DFT results

Within LAK, K2EuGeSe5 [P21/c] is found to have a formation energy of -1.15 eV/atom.